Simulation summary

DD-PBE0 on HSE06 geometries gives a F$_{\mathrm{O}}$-N$_{\mathrm{O}}$ pair in C-type yttrium oxide (charge -1, spin 1/2, about C1 symmetry, nucleus: Y with 5 O at 2.23 to 2.36 Å and 1 F at 2.32 Å, with the most spin) (remark: hardly checked against measurements for such a metal; this charge is never the stable one; the orbital term is left out, and may be large; the isotropic part lacks core polarization) a ⁸⁹Y Fermi contact coupling a$_{iso}$ of -34.0 MHz and an anisotropic ⁸⁹Y hyperfine parameter b (A∥ = a + 2b) of -3.32 MHz.